First-principles data

- FrCr3Se3 (P63/m): r2SCAN meta-GGA average spin moment m_s per Cr site including the moments it induces 3.51 μ_B
- Sr2YAlCr2O7 (Ima2): r2SCAN meta-GGA average spin moment m_s per Cr site including the moments it induces 3.5 μ_B
- MnTeS (F-43m): r2SCAN meta-GGA average spin moment m_s per Mn site including the moments it induces 3.08 μ_B
- IrPd2Pt (P4mm): r2SCAN meta-GGA average spin moment m_s per Ir site including the moments it induces 0.90 μ_B